Relaxed structures from a DFT study of a Si dangling bond (backed by three Si, a centre of the Pb family) near the interface of SiO2 on Si(001) (model 3)

They can include metastable forms and reference structures, such as a clean host or a free molecule. Learned potentials proposed many of the starting structures, and made any amorphous part.

A reaction's end (FH5O69Si133, charge +1, net moment 1 μB), relaxed in r2SCAN:
208
Lattice="10.8886 0 0 0 10.8886 0 0.5359 0.1607 30.0152" pbc="T T T"
O 2.814 8.189 0.144
O 8.325 2.703 0.237
Si 4.396 4.11 0.626
Si 1.658 7.099 0.595
Si 3.932 9.313 0.615
Si 1.284 1.286 0.71
Si 9.138 9.098 0.725
Si 7.25 1.567 0.765
Si 9.441 3.773 0.817
Si 7.452 7.374 0.75
Si 2.816 5.409 1.84
Si 5.578 8.204 1.928
Si 2.829 0.029 1.959
Si 5.675 2.771 2.046
Si 8.325 5.516 1.95
Si 0.088 8.205 1.954
Si 8.299 10.84 2.082
Si 0.047 2.619 2.17
Si 4.223 6.756 3.249
Si 4.228 1.379 3.314
Si 1.491 4.083 3.314
Si 1.456 9.56 3.333
Si 6.987 4.159 3.386
Si 9.715 6.784 3.361
Si 6.842 9.558 3.395
Si 9.632 1.258 3.504
Si 2.85 8.142 4.621
Si 5.529 0.03 4.75
Si 2.857 2.727 4.679
Si 8.291 2.727 4.745
Si 0.16 5.425 4.724
Si 5.559 5.46 4.709
Si 8.278 8.157 4.675
Si 0.144 10.836 4.803
Si 4.172 9.503 6.046
Si 1.504 1.362 6.076
Si 6.912 1.379 6.094
Si 4.211 4.081 6.06
Si 9.681 4.063 6.085
Si 1.52 6.802 6.052
Si 6.93 6.811 6.068
Si 9.63 9.481 6.095
Si 0.138 2.699 7.449
Si 5.559 2.732 7.44
Si 2.859 5.438 7.431
Si 8.296 5.428 7.413
Si 11.016 8.127 7.422
Si 5.554 8.168 7.42
Si 2.835 10.866 7.424
Si 8.279 10.88 7.432
Si 9.642 1.343 8.804
Si 4.197 1.351 8.765
Si 1.504 4.06 8.792
Si 6.942 4.079 8.794
Si 4.217 6.796 8.805
Si 9.667 6.764 8.781
Si 1.468 9.504 8.784
Si 6.908 9.526 8.79
Si 11.023 5.4 10.144
Si 8.277 8.125 10.104
Si 10.994 10.85 10.148
Si 5.545 10.91 10.134
Si 2.865 2.697 10.152
Si 8.29 2.719 10.173
Si 5.589 5.43 10.16
Si 2.832 8.155 10.154
Si 1.481 1.329 11.481
Si 6.877 1.382 11.519
Si 4.241 4.056 11.519
Si 9.674 4.068 11.539
Si 1.495 6.745 11.506
Si 6.963 6.777 11.523
Si 9.612 9.466 11.475
Si 4.191 9.556 11.489
Si 10.935 8.048 12.816
Si 5.572 8.187 12.796
Si 8.217 10.839 12.785
Si 11.055 2.69 12.856
Si 2.904 5.415 12.874
Si 8.322 5.422 12.931
Si 2.801 10.865 12.88
Si 5.568 2.745 12.968
Si 9.614 1.274 14.068
Si 1.42 9.376 14.106
Si 1.559 4.035 14.229
Si 4.291 6.839 14.186
Si 6.923 9.486 14.222
Si 4.114 1.393 14.278
Si 6.956 4.137 14.36
Si 9.659 6.767 14.353
Si 5.251 10.626 15.428
Si 10.926 10.729 15.373
Si 8.436 2.683 15.52
Si 2.76 8.053 15.491
Si 11.111 5.36 15.617
Si 3.052 2.943 15.741
Si 5.784 5.762 15.669
Si 8.274 8.204 15.675
O 1.101 0.859 16.096
F 6.092 0.721 16.727
Si 10.152 3.623 16.812
Si 4.273 4.562 16.851
Si 1.819 6.464 16.932
Si 3.846 9.515 16.871
Si 9.493 9.736 16.913
Si 7.619 1.341 17.2
O 2.377 2.573 17.247
Si 0.864 1.97 17.257
Si 6.901 7.177 17.276
O 3.062 5.519 17.45
O 8.46 10.9 17.508
O 5.145 3.841 18.029
H 9.676 3.987 18.163
O 10.125 8.988 18.216
O 1.145 7.136 18.252
Si 5.326 8.572 18.385
O 7.115 2.099 18.513
O 0.349 1.173 18.563
Si 6.397 3.486 18.978
O 7.568 4.598 18.976
O 9.59 6.491 18.979
Si 10.706 7.677 18.988
Si 8.008 6.149 19.198
O 5.938 9.875 19.186
O 4.75 7.546 19.528
Si 10.957 1.229 20.159
O 5.8 3.277 20.436
O 9.365 1.151 20.497
O 11.122 8.146 20.471
O 4.738 0.87 20.73
O 0.675 2.626 20.657
Si 5.661 10.44 20.696
O 7.746 6.452 20.778
O 0.756 10.789 20.795
O 3.244 2.963 21.061
Si 4.545 7.709 21.143
Si 4.725 2.4 21.268
O 7.083 10.839 21.314
O 1.596 4.989 21.401
Si 10.994 9.444 21.437
O 3.028 7.291 21.494
O 4.894 9.256 21.502
Si 8.626 0.23 21.626
Si 1.765 3.37 21.586
O 9.408 9.702 21.665
O 5.512 6.735 21.979
Si 7.008 6.179 22.211
Si 2.341 6.086 22.333
O 6.995 4.61 22.642
O 5.247 2.545 22.791
O 0.836 9.168 22.837
O 8.732 0.968 23.046
O 1.462 2.859 23.081
O 3.497 5.257 23.107
O 7.678 7.024 23.412
O 1.363 6.688 23.459
Si 6.236 3.541 23.616
H 1.915 3.251 23.836
Si 0.68 8.049 23.996
O 10.026 7.73 24.243
O 7.25 2.603 24.45
Si 8.097 1.222 24.506
O 5.359 4.392 24.675
Si 3.928 5.131 24.654
Si 8.589 7.242 24.733
O 7.177 10.826 24.92
O 2.756 4.205 25.299
O 4.035 6.587 25.332
O 1.344 8.578 25.349
O 9.334 1.425 25.523
O 8.71 5.829 25.53
O 8 8.408 25.697
O 5.465 8.82 25.708
H 2.814 10.586 25.826
Si 6.895 9.573 25.924
O 0.763 2.693 26.144
Si 4.559 7.668 26.423
Si 2.156 9.437 26.454
Si 10.166 2.236 26.64
Si 2.038 3.57 26.603
O 9.361 3.609 26.976
Si 8.967 5.186 26.996
O 3.281 8.423 27.073
O 3.115 2.616 27.331
O 5.284 4.153 27.419
O 6.93 10.191 27.425
O 5.417 6.833 27.526
O 1.633 4.79 27.571
O 1.127 9.978 27.583
O 5.371 1.446 27.733
O 10.18 6.029 27.696
O 7.605 5.343 27.843
O 10.365 1.198 27.877
Si 4.565 2.817 28.01
Si 6.021 5.441 28.1
Si 6.146 0.234 28.489
Si 0.581 5.526 28.547
Si 11.024 10.773 28.58
O 9.911 9.74 29.165
O 1.377 6.725 29.282
H 7.698 7.297 29.334
O 5.091 10.19 29.294
O 7.206 0.927 29.484
O 4.41 3.105 29.599
O 10.922 4.438 29.604
H 2.341 2.372 29.718
O 5.755 5.358 29.706
O 0.925 0.338 29.914

A reaction's end (FH5O69Si133, charge +1, net moment 1 μB), relaxed in r2SCAN:
208
Lattice="10.8886 0 0 0 10.8886 0 0.5359 0.1607 30.0152" pbc="T T T"
O 2.819 8.195 0.138
O 8.328 2.709 0.237
Si 4.396 4.114 0.62
Si 1.66 7.107 0.588
Si 3.94 9.317 0.608
Si 1.289 1.289 0.698
Si 9.146 9.098 0.736
Si 7.255 1.566 0.756
Si 9.439 3.781 0.821
Si 7.46 7.379 0.759
Si 2.823 5.418 1.836
Si 2.841 0.041 1.949
Si 5.587 8.215 1.929
Si 5.684 2.778 2.037
Si 8.333 5.523 1.96
Si 0.101 8.213 1.958
Si 8.311 10.849 2.081
Si 0.06 2.629 2.161
Si 4.234 6.766 3.246
Si 4.243 1.388 3.31
Si 1.503 4.093 3.311
Si 1.473 9.573 3.328
Si 6.996 4.165 3.384
Si 9.731 6.792 3.365
Si 6.856 9.568 3.395
Si 9.649 1.269 3.499
Si 2.873 8.162 4.618
Si 5.552 0.047 4.749
Si 2.877 2.743 4.676
Si 8.313 2.742 4.74
Si 0.182 5.438 4.727
Si 5.576 5.474 4.705
Si 8.299 8.172 4.676
Si 0.167 10.852 4.798
Si 1.544 6.824 6.048
Si 4.2 9.521 6.046
Si 1.528 1.377 6.074
Si 6.941 1.396 6.093
Si 4.234 4.098 6.059
Si 9.702 4.076 6.084
Si 6.952 6.824 6.066
Si 9.657 9.498 6.092
Si 0.167 2.718 7.448
Si 5.592 2.754 7.438
Si 8.321 5.444 7.413
Si 2.893 5.469 7.425
Si 0.157 8.15 7.422
Si 5.588 8.191 7.419
Si 2.868 10.889 7.424
Si 8.318 10.904 7.432
Si 4.234 1.376 8.765
Si 9.685 1.36 8.816
Si 1.535 4.094 8.774
Si 6.973 4.095 8.8
Si 4.254 6.822 8.807
Si 9.694 6.785 8.776
Si 1.505 9.527 8.782
Si 6.948 9.551 8.786
Si 2.908 2.751 10.13
Si 11.051 5.42 10.135
Si 8.32 8.155 10.103
Si 5.593 10.937 10.131
Si 8.322 2.733 10.178
Si 5.631 5.462 10.165
Si 2.872 8.185 10.156
Si 11.055 10.876 10.164
Si 1.552 1.391 11.472
Si 6.92 1.395 11.537
Si 4.28 4.091 11.521
Si 9.708 4.087 11.535
Si 1.526 6.766 11.49
Si 7.008 6.812 11.527
Si 9.663 9.486 11.478
Si 4.239 9.587 11.487
Si 10.994 8.069 12.82
Si 5.623 8.229 12.804
Si 8.267 10.837 12.798
Si 2.931 0.1 12.867
Si 11.084 2.703 12.851
Si 2.915 5.438 12.869
Si 8.371 5.451 12.928
Si 5.609 2.785 12.969
Si 1.471 9.528 13.987
Si 9.643 1.3 14.078
Si 1.599 4.027 14.223
Si 4.326 6.844 14.17
Si 6.951 9.513 14.246
Si 7.012 4.15 14.349
Si 4.271 1.416 14.368
Si 9.7 6.788 14.364
Si 3.079 8.487 15.268
Si 10.943 10.728 15.378
Si 8.399 2.636 15.544
Si 11.082 5.283 15.6
Si 3.063 2.931 15.748
Si 5.783 5.743 15.657
Si 8.273 8.168 15.679
Si 5.691 10.934 15.664
O 1.128 0.822 16.138
F 1.949 7.709 16.451
Si 10.11 3.56 16.817
Si 4.258 4.56 16.842
Si 9.492 9.688 16.911
Si 4.097 9.768 16.86
Si 7.361 1.105 16.969
Si 1.614 6.195 17.191
Si 0.854 1.948 17.273
O 2.35 2.6 17.251
Si 6.869 7.127 17.271
O 3.069 5.573 17.431
O 8.457 10.858 17.464
O 5.037 3.896 18.099
H 9.728 3.999 18.174
O 10.179 8.876 18.17
O 6.825 1.929 18.273
Si 5.34 8.562 18.401
O 1.02 6.818 18.534
O 0.341 1.157 18.582
Si 6.32 3.334 18.901
O 7.529 4.422 18.908
O 9.444 6.427 18.995
Si 10.576 7.579 19.073
Si 7.884 5.995 19.169
O 5.988 9.808 19.26
O 4.674 7.548 19.509
Si 10.905 1.197 20.168
O 5.819 3.089 20.395
O 9.307 1.14 20.492
O 10.945 8.097 20.547
O 0.643 2.574 20.695
O 7.617 6.297 20.744
Si 5.624 10.394 20.743
O 4.627 0.773 20.75
O 0.671 10.735 20.792
O 3.228 2.952 21.011
Si 4.485 7.668 21.133
Si 4.682 2.318 21.247
O 1.548 4.944 21.406
O 7.005 10.89 21.388
O 2.96 7.262 21.471
O 4.876 9.192 21.54
Si 10.889 9.426 21.479
Si 1.756 3.328 21.587
Si 8.562 0.263 21.652
O 9.314 9.72 21.724
O 5.428 6.662 21.959
Si 6.914 6.087 22.199
Si 2.283 6.059 22.324
O 6.905 4.527 22.641
O 5.172 2.479 22.781
O 0.768 9.157 22.861
O 8.711 1.028 23.055
O 1.509 2.804 23.088
O 3.442 5.243 23.103
O 1.306 6.667 23.447
O 7.602 6.941 23.387
Si 6.148 3.47 23.624
H 1.932 3.232 23.841
Si 0.607 8.014 23.996
O 9.946 7.688 24.185
Si 8.064 1.213 24.52
O 7.159 2.555 24.485
Si 3.874 5.119 24.649
O 5.277 4.335 24.674
Si 8.522 7.186 24.7
O 7.181 10.783 24.899
O 2.688 4.217 25.298
O 4.02 6.576 25.315
O 1.237 8.514 25.377
O 9.294 1.431 25.542
O 8.685 5.786 25.512
O 7.936 8.347 25.673
O 5.42 8.828 25.714
H 2.745 10.521 25.739
Si 6.87 9.546 25.913
O 0.734 2.686 26.175
Si 4.523 7.66 26.415
Si 2.096 9.401 26.428
Si 2.016 3.564 26.616
Si 10.133 2.232 26.662
O 9.33 3.603 27.003
Si 8.953 5.184 26.994
O 3.229 8.398 27.05
O 3.121 2.618 27.313
O 5.293 4.152 27.415
O 6.929 10.183 27.408
O 5.383 6.832 27.522
O 1.636 4.782 27.597
O 1.111 9.99 27.57
O 5.375 1.446 27.73
O 10.181 6.027 27.668
O 7.597 5.378 27.843
O 10.331 1.19 27.895
Si 4.567 2.819 28.002
Si 6.011 5.45 28.096
Si 6.154 0.23 28.478
Si 0.572 5.537 28.545
Si 11.013 10.771 28.583
O 9.913 9.727 29.172
O 1.366 6.741 29.278
H 7.712 7.303 29.341
O 5.101 10.186 29.284
O 7.216 0.922 29.474
O 4.408 3.111 29.591
O 10.904 4.461 29.605
H 2.339 2.368 29.695
O 5.749 5.367 29.702
O 0.926 0.336 29.911

A reaction's end (FH5O69Si133, charge +1, net moment 1 μB), relaxed in r2SCAN:
208
Lattice="10.8886 0 0 0 10.8886 0 0.5359 0.1607 30.0152" pbc="T T T"
O 2.813 8.201 0.144
O 8.322 2.712 0.235
Si 4.399 4.109 0.624
Si 1.659 7.109 0.59
Si 3.934 9.323 0.611
Si 1.286 1.292 0.706
Si 9.14 9.1 0.732
Si 7.253 1.568 0.759
Si 9.435 3.782 0.821
Si 7.45 7.383 0.752
Si 2.818 5.418 1.832
Si 5.577 8.217 1.928
Si 2.835 0.045 1.954
Si 5.679 2.778 2.042
Si 8.322 5.527 1.953
Si 0.092 8.214 1.955
Si 8.304 10.85 2.081
Si 0.045 2.627 2.165
Si 4.218 6.772 3.245
Si 4.227 1.4 3.311
Si 1.486 4.1 3.306
Si 1.456 9.579 3.328
Si 6.982 4.174 3.383
Si 9.713 6.8 3.361
Si 6.84 9.576 3.392
Si 9.63 1.274 3.505
Si 2.85 8.165 4.616
Si 5.531 0.057 4.742
Si 8.289 2.748 4.742
Si 2.853 2.752 4.674
Si 0.16 5.445 4.72
Si 5.556 5.48 4.704
Si 8.279 8.178 4.673
Si 0.145 10.856 4.801
Si 1.515 6.829 6.048
Si 4.17 9.539 6.034
Si 1.498 1.391 6.072
Si 6.911 1.403 6.093
Si 4.204 4.108 6.056
Si 9.675 4.09 6.077
Si 6.926 6.837 6.061
Si 9.629 9.505 6.094
Si 11.017 2.73 7.442
Si 5.555 2.761 7.434
Si 2.857 5.472 7.426
Si 8.295 5.457 7.408
Si 5.556 8.213 7.402
Si 11.014 8.155 7.423
Si 2.834 10.9 7.417
Si 8.282 10.908 7.432
Si 4.194 1.385 8.763
Si 9.638 1.377 8.808
Si 1.49 4.096 8.779
Si 6.935 4.11 8.784
Si 9.66 6.794 8.782
Si 4.212 6.859 8.779
Si 1.467 9.544 8.778
Si 6.911 9.555 8.789
Si 5.547 0.054 10.127
Si 2.853 2.74 10.136
Si 11.016 5.432 10.143
Si 5.597 5.509 10.114
Si 8.28 8.16 10.113
Si 10.998 10.887 10.15
Si 8.272 2.748 10.173
Si 2.833 8.205 10.151
Si 4.211 4.173 11.436
Si 1.487 1.372 11.488
Si 6.859 1.409 11.528
Si 9.66 4.094 11.531
Si 1.481 6.802 11.491
Si 6.96 6.812 11.529
Si 9.614 9.51 11.481
Si 4.211 9.589 11.496
Si 10.938 8.091 12.828
Si 5.575 8.215 12.817
Si 8.222 10.871 12.806
Si 11.027 2.711 12.853
Si 5.532 2.887 12.861
Si 8.316 5.443 12.932
Si 2.892 5.491 12.854
Si 2.814 10.889 12.891
Si 9.607 1.298 14.102
Si 3.92 1.699 14.108
Si 1.439 9.409 14.128
Si 1.499 4.125 14.173
Si 4.287 6.877 14.206
Si 6.975 9.455 14.232
Si 6.954 4.134 14.348
Si 9.667 6.782 14.354
F 5.199 1.046 15.157
Si 10.93 10.733 15.396
Si 2.804 8.136 15.539
Si 8.342 2.62 15.566
Si 11.088 5.387 15.632
Si 5.789 5.759 15.648
Si 2.946 3.089 15.719
Si 8.307 8.184 15.704
Si 5.884 10.546 15.984
O 1.109 0.862 16.119
Si 10.085 3.61 16.792
Si 4.259 4.611 16.852
Si 4.016 9.532 16.932
Si 1.821 6.511 16.951
Si 9.53 9.716 16.962
Si 7.436 1.059 17.111
O 2.303 2.668 17.213
Si 0.82 1.988 17.255
Si 6.927 7.106 17.283
O 3.082 5.593 17.457
O 8.607 10.923 17.605
O 5.072 3.859 18.04
H 9.705 3.994 18.163
O 10.129 8.91 18.244
O 1.136 7.087 18.303
O 6.858 1.924 18.36
Si 5.374 8.484 18.462
O 0.373 1.196 18.584
Si 6.335 3.36 18.913
O 7.554 4.437 18.918
O 9.575 6.392 18.988
Si 10.675 7.594 19.024
Si 7.996 5.994 19.17
O 6.021 9.765 19.276
O 4.785 7.455 19.587
Si 10.939 1.186 20.171
O 5.793 3.161 20.398
O 9.344 1.109 20.501
O 11.065 8.057 20.516
O 4.708 0.777 20.748
O 0.653 2.559 20.736
O 7.7 6.306 20.74
Si 5.671 10.372 20.756
O 0.72 10.714 20.762
O 3.236 2.898 21.056
Si 4.558 7.638 21.195
Si 4.715 2.319 21.259
O 1.589 4.928 21.43
Si 10.96 9.388 21.441
O 7.061 10.837 21.402
O 3.031 7.234 21.517
Si 1.772 3.309 21.621
O 4.906 9.184 21.558
Si 8.621 0.204 21.651
O 9.378 9.662 21.679
O 5.521 6.667 22.039
Si 7.016 6.087 22.207
Si 2.331 6.034 22.352
O 6.996 4.524 22.645
O 5.237 2.482 22.782
O 0.821 9.133 22.836
O 8.78 0.944 23.066
O 1.514 2.806 23.128
O 3.49 5.208 23.123
O 7.735 6.943 23.372
O 1.358 6.653 23.474
Si 6.224 3.468 23.618
H 1.968 3.223 23.869
Si 0.684 8.022 24.003
O 10.035 7.708 24.281
Si 8.118 1.181 24.516
O 7.237 2.538 24.459
O 5.354 4.33 24.675
Si 3.938 5.095 24.664
Si 8.594 7.189 24.723
O 7.209 10.774 24.914
O 2.759 4.192 25.323
O 4.066 6.555 25.33
O 1.365 8.568 25.341
O 9.341 1.402 25.545
O 8.713 5.778 25.524
O 7.968 8.338 25.685
O 5.452 8.812 25.712
H 2.838 10.566 25.849
Si 6.898 9.534 25.922
O 0.768 2.682 26.168
Si 4.564 7.645 26.423
Si 2.167 9.415 26.46
Si 2.047 3.553 26.626
Si 10.172 2.217 26.658
O 9.361 3.585 26.999
Si 8.976 5.163 26.999
O 3.279 8.384 27.076
O 3.13 2.595 27.34
O 5.298 4.144 27.422
O 6.941 10.166 27.42
O 5.431 6.823 27.528
O 1.655 4.771 27.603
O 1.134 9.956 27.586
O 5.396 1.44 27.727
O 10.198 6.014 27.676
O 10.377 1.183 27.896
O 7.62 5.338 27.855
Si 4.582 2.805 28.011
Si 6.035 5.432 28.103
Si 6.163 0.22 28.48
Si 0.589 5.526 28.549
Si 11.039 10.756 28.587
O 9.921 9.729 29.171
O 1.375 6.735 29.279
H 7.697 7.308 29.335
O 5.099 10.188 29.287
O 7.221 0.913 29.481
O 4.423 3.095 29.601
O 10.916 4.454 29.613
H 2.33 2.381 29.708
O 5.762 5.354 29.708
O 0.945 0.322 29.918

A reaction's end (FH5O69Si133, charge +1, net moment 1 μB), relaxed in r2SCAN:
208
Lattice="10.8886 0 0 0 10.8886 0 0.5359 0.1607 30.0152" pbc="T T T"
O 2.814 8.195 0.149
O 8.328 2.703 0.242
Si 4.402 4.106 0.608
Si 1.658 7.101 0.582
Si 3.937 9.317 0.607
Si 1.286 1.281 0.69
Si 7.252 1.561 0.749
Si 7.451 7.373 0.746
Si 9.139 9.097 0.719
Si 9.443 3.776 0.814
Si 2.824 5.411 1.841
Si 5.582 8.207 1.933
Si 2.833 0.038 1.958
Si 5.676 2.77 2.045
Si 8.324 5.519 1.959
Si 0.09 8.209 1.959
Si 8.304 10.841 2.087
Si 0.057 2.618 2.164
Si 4.222 6.765 3.246
Si 4.23 1.386 3.315
Si 1.493 4.09 3.31
Si 1.458 9.57 3.327
Si 6.983 4.164 3.382
Si 9.716 6.792 3.365
Si 6.844 9.565 3.396
Si 9.633 1.271 3.498
Si 2.854 8.155 4.634
Si 2.859 2.74 4.69
Si 0.166 5.435 4.732
Si 5.56 5.474 4.718
Si 8.282 8.168 4.691
Si 5.535 0.043 4.76
Si 8.293 2.74 4.757
Si 0.146 10.847 4.81
Si 1.503 1.377 6.081
Si 6.917 1.393 6.102
Si 4.212 4.098 6.066
Si 9.683 4.079 6.091
Si 1.521 6.817 6.058
Si 6.931 6.825 6.076
Si 4.177 9.52 6.054
Si 9.633 9.499 6.104
Si 8.3 5.444 7.432
Si 0.134 8.147 7.441
Si 5.559 8.187 7.44
Si 2.84 10.886 7.442
Si 0.14 2.718 7.468
Si 5.564 2.751 7.458
Si 2.864 5.46 7.45
Si 8.287 10.901 7.456
Si 4.197 1.377 8.78
Si 9.652 1.364 8.829
Si 1.507 4.084 8.805
Si 6.944 4.098 8.81
Si 4.22 6.822 8.822
Si 9.667 6.788 8.793
Si 1.474 9.528 8.799
Si 6.91 9.552 8.807
Si 8.286 8.154 10.126
Si 2.87 2.73 10.178
Si 8.287 2.735 10.2
Si 11.026 5.427 10.164
Si 5.595 5.457 10.183
Si 2.84 8.187 10.182
Si 5.543 10.934 10.16
Si 11.016 10.879 10.185
Si 1.513 1.358 11.522
Si 6.869 1.404 11.547
Si 4.243 4.09 11.543
Si 1.499 6.777 11.521
Si 6.96 6.817 11.538
Si 9.62 9.498 11.495
Si 4.187 9.591 11.528
Si 9.674 4.092 11.551
Si 10.957 8.092 12.839
Si 5.577 8.225 12.827
Si 8.206 10.846 12.811
Si 11.055 2.71 12.876
Si 2.903 5.453 12.902
Si 8.321 5.457 12.933
Si 5.56 2.776 13.001
Si 2.848 10.93 12.96
Si 9.583 1.315 14.071
Si 1.427 9.443 14.135
Si 1.56 4.06 14.238
Si 4.281 6.891 14.214
Si 9.664 6.797 14.34
Si 6.888 9.527 14.263
Si 4.195 1.415 14.395
Si 6.967 4.162 14.355
Si 10.879 10.764 15.394
Si 8.379 2.68 15.549
Si 2.805 8.174 15.527
Si 11.098 5.392 15.607
Si 5.766 5.763 15.665
Si 8.273 8.207 15.653
Si 5.584 10.906 15.688
Si 3.044 2.982 15.777
O 1.048 0.943 16.047
Si 10.107 3.653 16.805
Si 7.265 1.157 16.943
Si 4.218 4.636 16.887
Si 1.785 6.566 16.907
Si 4.019 9.607 16.898
Si 9.412 9.77 16.93
Si 0.82 2.009 17.247
O 2.327 2.626 17.26
Si 6.926 7.131 17.256
O 3.015 5.62 17.436
O 8.345 10.913 17.449
F 3.026 10.593 17.703
O 6.743 2 18.236
O 5.012 4.015 18.161
H 9.697 4.041 18.165
O 1.071 7.219 18.213
O 9.989 9 18.255
Si 5.391 8.523 18.407
O 11.176 1.181 18.528
Si 6.307 3.409 18.905
O 7.553 4.457 18.911
O 9.559 6.44 18.958
Si 10.617 7.68 18.974
Si 7.985 6.02 19.141
O 5.977 9.823 19.243
O 4.794 7.494 19.544
Si 10.919 1.215 20.124
O 5.847 3.124 20.408
O 9.331 1.159 20.494
O 11.042 8.114 20.47
O 0.675 2.592 20.639
O 7.705 6.324 20.722
Si 5.651 10.397 20.734
O 0.706 10.762 20.747
O 4.671 0.787 20.775
O 3.258 2.956 21.018
Si 4.565 7.655 21.15
Si 4.717 2.336 21.249
O 1.585 4.955 21.388
Si 10.945 9.431 21.409
O 7.045 10.872 21.372
O 3.036 7.253 21.477
O 4.921 9.191 21.544
Si 8.601 0.243 21.629
Si 1.775 3.335 21.551
O 9.365 9.706 21.669
O 5.513 6.671 22.002
Si 7.011 6.101 22.179
Si 2.326 6.06 22.309
O 6.993 4.543 22.639
O 5.211 2.513 22.784
O 0.806 9.162 22.805
O 8.746 0.976 23.055
O 1.495 2.812 23.052
O 3.472 5.232 23.102
O 1.346 6.679 23.428
O 7.725 6.957 23.355
Si 6.208 3.494 23.607
H 1.956 3.212 23.797
Si 0.677 8.046 23.963
O 10.031 7.732 24.266
Si 8.09 1.204 24.503
O 7.209 2.561 24.467
Si 3.919 5.114 24.639
O 5.344 4.367 24.665
Si 8.59 7.206 24.697
O 7.186 10.792 24.91
O 2.751 4.195 25.302
O 4.031 6.568 25.325
O 1.367 8.583 25.306
O 9.313 1.415 25.542
O 8.72 5.799 25.511
O 7.958 8.35 25.667
O 5.439 8.818 25.709
H 2.829 10.585 25.842
Si 6.886 9.542 25.904
O 0.757 2.679 26.151
Si 4.543 7.653 26.412
Si 2.154 9.426 26.434
Si 10.158 2.227 26.642
Si 2.036 3.556 26.598
O 9.363 3.602 26.995
Si 8.97 5.179 26.983
O 3.263 8.401 27.07
O 3.117 2.604 27.33
O 5.294 4.141 27.415
O 6.934 10.165 27.412
O 5.404 6.825 27.523
O 1.635 4.771 27.58
O 1.113 9.958 27.562
O 5.38 1.436 27.728
O 10.182 6.026 27.687
O 7.609 5.351 27.834
O 10.364 1.194 27.888
Si 4.57 2.807 27.998
Si 6.024 5.437 28.084
Si 6.159 0.219 28.469
Si 0.582 5.524 28.536
Si 11.028 10.763 28.565
O 9.913 9.736 29.165
O 1.38 6.725 29.275
H 7.696 7.293 29.331
O 5.103 10.186 29.291
O 7.218 0.915 29.471
O 4.415 3.097 29.592
O 10.92 4.453 29.61
H 2.337 2.373 29.7
O 5.762 5.353 29.696
O 0.942 0.318 29.901
